Formula  Space group  Theory  Volume [Å³/atom]
Pt1 Si1 Ti1  P6₃mc  r²SCAN  15.4
TiAuGa  F-43m  DFT-LDA  17.8